Computed values

1. YbOBr (space group #129): HSE06+D3(BJ) (remark: doubtful; 4f levels left out) computed largest spacing between adjacent energy levels near the Fermi level 5.542 eV
2. Ba2Au6AgZn (space group C2/m), (010) surface, 13.8 Å film: HSE12s electronic density of states near the Fermi level (within about 0.2 eV) 0.281 states/eV per atom
3. LuPdAl intermetallic (space group #189), (10$\bar{1}$0) surface, film thickness 12.4 Å: HSE06 (remark: doubtful: it includes the strain energy of another functional's geometry) surface energy γ 1.61 J m-2
4. BaV2O6 (space group C2/m), (010) surface, 5.6 Å film: r2SCAN conduction band minimum below the vacuum level 3.82 eV
5. rubidium potassium arsenide Rb$_{2}$KAs (space group #194): LDA (remark: doubtful: it includes the strain energy of another functional's geometry) formation energy from the elements -0.34 eV per atom
6. Mg$_{6}$Ir intermetallic (space group #63), manganese dopant on a magnesium site (next to 1 Ir and 8 Mg), sublattice concentration 1/36: PBEsol electronic density of states near the Fermi level (within about 0.4 eV) 0.472 states/eV per atom, spin polarization near the Fermi level -3.49 %, net spin magnetic moment per cell 3.683 μ_B, max. atomic spin moment m$_{s}$ 3.689 μ_B
7. NbPdCu$_{4}$ intermetallic (space group #216), manganese dopant on a niobium site, sublattice concentration 1/4: r2SCAN electronic density of states near the Fermi level (within about 0.4 eV) 0.483 states/eV per atom, spin polarization near the Fermi level -0.53 %, net spin magnetic moment per cell 4.276 μ_B, max. atomic spin moment m$_{s}$ 4.328 μ_B
8. Al$_{2}$B$_{5}$N$_{5}$As$_{2}$ (space group #160): mBEEF electronic density of states near the Fermi level (within about 0.4 eV) 0.088 states/eV per atom
9. HfTi$_{5}$In$_{6}$ intermetallic (space group #71): r2SCAN+SOC computed E$_{g}$ 0.00 eV
10. manganese mercury telluride MnHgTe$_{2}$ (space group #166), indium dopant on a mercury site, sublattice concentration 1/7: LDA (remark: doubtful: it includes the strain energy of another functional's geometry) substitution energy -0.29 eV
11. Pt$_{2}$NiCu$_{3}$ intermetallic (space group #12), (110) surface, film thickness 10.1 Å: HSE06 WF 4.61 eV
12. indium gallium aluminum phosphide InGa$_{2}$Al$_{2}$P$_{5}$ (space group #119), (100) surface, film thickness 3.9 Å: PBEsol ⟨d$_{NN}$⟩ 2.312 Å, z$_{max}$ − z$_{min}$ of the slab's atomic positions 3.150 Å, minimum interatomic distance 2.286 Å